Task: estimate the r2SCAN result for an In atom (bonded to 5 O; 3.54 Å from the defect) at interstitial H (charge -1; as H on metal; nearest metals In at 1.7 Å, In at 2.0 Å, In at 3.0 Å, In at 3.3 Å and In at 3.4 Å) in amorphous oxide of In and Ga in the atomic ratio 3:1 (remark: such values missed their lab check, which had only other elements; a learned potential made the glass; usually not the lowest form at this charge).
Answer: quadrupole coupling C_Q of ¹¹⁵In -92 MHz and field-gradient asymmetry η 0.68

Q: What does r2SCAN with semicore states give for an In atom (bonded to 6 O at 2.12 to 2.59 Å) in amorphous In-Zn oxide (In:Zn = 1:2) (defect-free, quenched sample 4) (remark: such values missed their lab check, which had only other elements; a learned potential made the glass; the sign means little, as η is near 1)?
A: The quadrupole coupling C_Q of ¹¹⁵In is -197 MHz.

Q: What does HSE06 on r2SCAN geometries give for an In atom (bonded to 5 O and 1 H; to 6 O without the defect; 2.33 Å from the defect) at an O vacancy holding one H (charge +1; as H on metal; the missing O was bonded to 4 In; nearest metals In at 2.0 Å, In at 2.3 Å, In at 2.4 Å, In at 2.5 Å and In at 3.3 Å) in amorphous In-Ga oxide (In:Ga = 2:1) (remark: such values missed their lab check, which had only other elements; a learned potential made the glass; includes a lasting rearrangement of the glass)?
A: The quadrupole coupling C_Q of ¹¹⁵In is -295 MHz.

Task: estimate the LAK on r2SCAN geometries result for an In atom (bonded to 6 O; 3.80 Å from the defect) at interstitial H (charge -1; as a hydroxyl; nearest metals Zn at 2.4 Å, Zn at 2.4 Å, Zn at 2.5 Å, In at 2.5 Å and In at 3.1 Å) in amorphous oxide of In and Zn in the atomic ratio 5:1 (remark: such values missed their lab check, which had only other elements; a learned potential made the glass; metals trap two of the electrons, and in HSE06 such forms are almost never as stable as charge +1; includes a lasting rearrangement of the glass).
Answer: quadrupole coupling C_Q of ¹¹⁵In -130 MHz

Task: estimate the r2SCAN with semicore states result for an In atom (bonded to 5 O at 2.07 to 2.27 Å) in amorphous indium gallium zinc oxide with an atomic ratio of In:Ga:Zn = 10:1:1 (defect-free, melt-quenched sample 7) (remark: such values missed their lab check, which had only other elements; a learned potential made the glass).
Answer: quadrupole coupling C_Q of ¹¹⁵In 180 MHz

Task: estimate the r2SCAN with semicore states result for an In atom (bonded to 6 O at 2.06 to 2.48 Å) in amorphous oxide of In and Ga in the atomic ratio 1:1 (defect-free, melt-quenched sample 5) (remark: such values missed their lab check, which had only other elements; a learned potential made the glass).
Answer: quadrupole coupling C_Q of ¹¹⁵In -164 MHz

Q: What does HSE06 on r2SCAN geometries give for an In atom (with a share of the trapped electrons; neighbours O at 2.06, 2.16 and 2.19 Å; nearest metal Ga at 2.66 Å; 1.88 Å from the defect) at an O vacancy holding one H (charge -1; as H on metal; the missing O was bonded to 1 In, 1 Ga and 1 Zn; nearest metals Ga at 1.5 Å, In at 1.9 Å, Zn at 2.4 Å, Ga at 3.4 Å and Ga at 3.6 Å) in amorphous indium gallium zinc oxide with an atomic ratio of In:Ga:Zn = 2:1:1 (remark: such values missed their lab check, which had only other elements; a learned potential made the glass; it may ionize in a larger cell; metals trap two of the electrons, and in HSE06 such forms are almost never as stable as charge +1)?
A: The quadrupole coupling C_Q of ¹¹⁵In is -285 MHz and the field-gradient asymmetry η is 0.34.

Q: What does r2SCAN give for an In atom (bonded to 6 O; 3.48 Å from the defect) at an O vacancy (charge +2; the missing O was bonded to 3 In and 1 Zn; nearest metals In at 2.5 Å, In at 2.6 Å, Zn at 2.7 Å, In at 2.9 Å and In at 3.4 Å) in amorphous indium gallium zinc oxide with an atomic ratio of In:Ga:Zn = 3:1:1 (remark: such values missed their lab check, which had only other elements; a learned potential made the glass; the sign means little, as η is near 1)?
A: The quadrupole coupling C_Q of ¹¹⁵In is -147 MHz and the field-gradient asymmetry η is 0.90.

Q: What does r2SCAN give for an In atom (bonded to 6 O; 3.04 Å from the defect) at an O vacancy holding one H (charge -1; as H on metal; the missing O was bonded to 3 In; nearest metals In at 1.8 Å, In at 2.1 Å, In at 2.7 Å, In at 3.5 Å and In at 3.6 Å) in amorphous In-Zn oxide (In:Zn = 2:1) (remark: such values missed their lab check, which had only other elements; a learned potential made the glass; it may ionize in a larger cell; metals trap two of the electrons, and in HSE06 such forms are almost never as stable as charge +1)?
A: The quadrupole coupling C_Q of ¹¹⁵In is -243 MHz and the field-gradient asymmetry η is 0.55.

Q: What does HSE06 on r2SCAN geometries give for an In atom (bonded to 5 O; 3.77 Å from the defect) at interstitial H (charge +1; as a hydroxyl; nearest metals Zn at 2.4 Å, Zn at 2.4 Å, In at 2.5 Å, In at 2.6 Å and In at 2.7 Å) in amorphous In-Ga-Zn oxide (In:Ga:Zn = 2:1:3) (remark: such values missed their lab check, which had only other elements; a learned potential made the glass; the sign means little, as η is near 1)?
A: The quadrupole coupling C_Q of ¹¹⁵In is -230 MHz.

Q: What does LAK on r2SCAN geometries give for an In atom (bonded to 5 O; 2.92 Å from the defect) at two interstitial H from a split H2 (charge 0; as one H on metal and a hydroxyl; the metals nearest to either H are Zn at 1.7 Å, Zn at 2.0 Å, In at 2.5 Å, In at 2.6 Å and In at 2.6 Å) in amorphous indium gallium zinc oxide with an atomic ratio of In:Ga:Zn = 5:1:3 (remark: such values missed their lab check, which had only other elements; a learned potential made the glass)?
A: The quadrupole coupling C_Q of ¹¹⁵In is -228 MHz.

Task: estimate the r2SCAN result for an In atom (bonded to 5 O and 1 H; to 6 O without the defect; 2.02 Å from the defect) at an O vacancy holding two H (charge 0; as two H on metals; the missing O was bonded to 2 In, 1 Ga and 1 Zn; nearest metals In at 2.0 Å, In at 2.2 Å, Ga at 2.3 Å, Zn at 2.8 Å and Ga at 3.3 Å) in amorphous indium gallium zinc oxide with an atomic ratio of In:Ga:Zn = 3:1:2 (remark: such values missed their lab check, which had only other elements; a learned potential made the glass; includes a lasting rearrangement of the glass; the sign means little, as η is near 1).
Answer: quadrupole coupling C_Q of ¹¹⁵In -181 MHz and field-gradient asymmetry η 0.93